1. an adlayer of PF3 on Rh(100), 1.16 nm² cell: rev-vdW-DF2 average adsorption energy per adsorbate at a coverage of 0.9 nm⁻² (negative if bound) -1.85 eV, average adsorption energy per adsorbate at a coverage of 1.7 nm⁻² (negative if bound) -1.86 eV, average adsorption energy per adsorbate at a coverage of 2.6 nm⁻² (negative if bound) -1.87 eV, average adsorption energy per adsorbate at a coverage of 3.4 nm⁻² (negative if bound) -1.87 eV, average adsorption energy per adsorbate at a coverage of 4.3 nm⁻² (negative if bound) -1.87 eV, average adsorption energy per adsorbate at a coverage of 5.2 nm⁻² (negative if bound) -1.74 eV